Computed values

With DD-RSH-CAM, we obtain for a niobium substitutional on aluminum in ordered In$_{0.25}$Al$_{0.75}$P (P$\bar{4}$3m, #215) (chemically ordered alloy) an emission width at 300 K (electron capture at charge +1) of 0.25 eV.
Calculations on a tantalum substitutional on cadmium in ordered Mg$_{0.75}$Cd$_{0.25}$Te (P$\bar{4}$3m, #215) (chemically ordered alloy) with DD-RSH-CAM yield an emission width at 300 K (hole capture at charge 0) of 0.28 eV.